Calculated properties

Within DFT-PBEsol, YAuO2 [R-3m] (remark: doubtful: two programs disagree under PBEsol) is found to have a n(193 nm) of 2.133.